First-principles data

- RuSi (Pm-3m), V on Ru's site, rich limits set by the pure elements or spontaneous vacancies, ignoring other compounds: r²SCAN (remark: not checked against measurements; the lone guest isn't fully relaxed) solution energy of V under Ru-rich conditions, relative to bulk V 0.00 eV, solution energy of V under Si-rich conditions, relative to bulk V -0.28 eV
- AlN, Ti_i defect, defect charge +2, spin magnetic moment 2 μ_B: r²SCAN titanium–aluminum distance for the 2 closest aluminum neighbors 2.34 Å, Ti–Al stretching force constant for the 2 nearest Al neighbors 10.3 eV/Å², distance between Ti and its 3rd closest Al neighbor 2.41 Å, spring constant for stretching between titanium and the 3rd closest aluminum atom 9.2 eV/Å², interatomic distance r(Ti–N) to the 6th closest N atom 2.44 Å, k_stretch(Ti–N) for the 6th nearest N -0.1 eV/Å²
- CH3 on CO-precovered Mo(110) (7.1 CO/nm²), simulation cell of 1.12 nm² in the surface plane: rev-vdW-DF2 minimum adsorbate–surface C–Mo distance 2.29 Å, longest C–H bond in the adsorbed species 1.13 Å
- ordered Hf0.5Zr0.5O2 (Pc, #7), (H_i + Ta_Hf) complex, total magnetic moment 0 μB for q = -2 and 1 μB for q = -3: r²SCAN (remark: this method missed its lab check) E(2−/3−) - E_VBM 4.35 eV, E_CBM - E(2−/3−) 0.11 eV
- hexagonal La2O3 (P-3m1, #164), (Zr_La + Y_La) complex, q = -1: r²SCAN (remark: such values missed their lab check) initial-state chemical shift of the oxygen 1s binding energy for one atom 0.9 Å from the centre of the defect, referenced to the perfect lattice -0.02 eV, initial-state chemical shift of the oxygen 1s binding energy for one atom 2.0 Å from the centre of the defect, referenced to the perfect lattice -0.20 eV, O 1s binding-energy shift from the defect-free crystal in the initial-state approximation (average of 2 atoms 2.9 Å from the defect center) -0.06 eV, O 1s binding-energy shift from the defect-free crystal in the initial-state approximation (average of 2 atoms 3.0 Å from the defect center) 0.21 eV, O 1s binding-energy shift from the defect-free crystal in the initial-state approximation (average of 2 atoms 3.3 Å from the defect center) -0.02 eV, initial-state chemical shift of the oxygen 1s binding energy for one atom 4.1 Å from the centre of the defect, referenced to the perfect lattice 0.30 eV
- the gas-phase dissociative ionization e⁻ + ScCp2Br → ScCp2⁺ + Br + 2 e⁻: B2GP-PLYP-D3(BJ)//ωB97X-D3(BJ) (remark: not checked against measurements) E_th (thermochemical, 0 K) 9.60 eV
- anosovite-type Ta3N5, F_i defect: HSE (remark: a lower state may be missing; the guest may have taken a host atom's site; an unsure finite-size correction; this method missed its lab check) E(5+/3+) - E_VBM 0.79 eV, E_CBM - E(5+/3+) 1.48 eV
- amorphous In-Ga-Zn oxide (In:Ga:Zn = 5:1:3), In atom (with a share of the trapped electrons; neighbours O at 2.16, 2.23, 2.24, 2.25 and 2.52 Å; nearest metal Zn at 2.75 Å; 2.0 Å from the defect) at an O vacancy (charge 0; the missing O was bonded to 3 In and 1 Zn; nearest metals Zn at 1.7 Å, In at 2.0 Å, In at 2.2 Å, In at 2.8 Å and Zn at 3.0 Å): r²SCAN (remark: a learned potential made the glass; it may ionize in a larger cell) defect-induced increase in the s-electron population of the atom's sphere 0.10
- amorphous HfO2 with 6.7 OH per nm², surface Hf atom (bonded to 7 O; 3.1 Å below the adsorbate-free surface's top heavy atom) beside intact adsorbed TiF4, coverage 0.84 per nm²: HSE06 ΔSCF on r2SCAN+rVV10 geometries (remark: its lab check passed, but had no case like this; one small patch, and a learned potential made the glass; partly dissociated, with a bond stretched by over 18%; its calibration, in a metal, may not carry over; a bond of the surface opens; less sure for a transition metal in a compound) Hf 4f7/2 core-level binding energy (CLBE, from the surface's pre-adsorption vacuum level, aligned to one measured peak) 21.09 eV
- gaseous Co(C2Me2)(CO)2(NO), name: (2-butyne)dicarbonyl(nitrosyl)cobalt: G0W0@ωB97X-D3(BJ)//ωB97X-D3(BJ) (remark: not checked against measurements; spin-contaminated) ionization energy of occupied level 7, counted from the highest, degenerate levels grouped 9.5 eV, ionization energy of occupied level 8, counted from the highest, degenerate levels grouped 9.5 eV, ionization energy of occupied level 9, counted from the highest, degenerate levels grouped 10.4 eV, ionization energy of occupied level 10, counted from the highest, degenerate levels grouped 10.6 eV, ionization energy of occupied level 11, counted from the highest, degenerate levels grouped 10.9 eV, ionization energy of occupied level 12, counted from the highest, degenerate levels grouped 11.2 eV
- amorphous gallium-zinc oxide (1:1 Ga:Zn), O atom (bonded to 1 Ga and 3 Zn; 1.93 Å from the defect) at an O vacancy (charge +2; the missing O was bonded to 1 Ga and 2 Zn; nearest metals Zn at 1.9 Å, Ga at 2.4 Å, Zn at 2.4 Å, Ga at 2.7 Å and Zn at 2.8 Å): HSE06 on r2SCAN geometries (remark: such values missed their lab check; a learned potential made the glass) C_Q(¹⁷O) 2.39 MHz
- Cl in place of Si at the coincident-lattice interface between the Si-terminated (111) face of NiSi2 and the N-terminated (111) face of TiN, most stable site, solute coverage 1 atom per 0.88 nm², 7:12 coincidence cell, 10.9° rotation, TiN strained -2.8% and -2.8%: r²SCAN (remark: an idealized interface, with no sites tried inside the TiN) distance from the Cl solute to the nearest Ni atom 2.22 Å, distance from the Cl solute to the nearest Si atom 2.24 Å, distance from the Cl solute to the nearest N atom 2.82 Å, net atomic charge of the Cl solute (Bader) -0.70 e, Voronoi cell volume of the Cl solute 18.1 Å³